Simulation summary

Calculations on a neutral Cu-on-La antisite (20-fold site) in La3Ir7Cu2 (C2/m) (36-atom cell) with r2SCAN+SOC yield a DOS near EF (about ±0.4 eV) of 0.746 states/eV per atom.

Calculations on a neutral lanthanum vacancy (V_{La}) in LaY₄ (R-3m) (35-atom cell) with HSE yield a DOS near EF (about ±0.4 eV) of 1.341 states/eV per atom.

Calculations on Mg₂Rh₉Zn (P4/mmm) with r²SCAN yield a DOS near EF (about ±0.4 eV) of 1.057 states/eV per atom.

Calculations on Ca₂MgRuO₆ (C2/m) with BEEF-vdW yield a DOS near EF (about ±0.4 eV) of 0.336 states/eV per atom, a spin polarization near EF of 76.41 % and a max. atomic spin moment ms of 1.315 μB.